Calculated properties

With HSE06, we obtain for a vacant silicon site (Va_Si) in sinoite (Si₂N₂O) (net magnetization 0 μB (q = -2), 1 μB (q = -3), metastable geometry for q = -2) (remark: a lower electronic state was found; such values missed their lab check) a relaxation energy (charge -2, from the geometry of charge -3) of 2.02 eV and a relaxation energy (charge -3, from the geometry of charge -2) of 3.76 eV.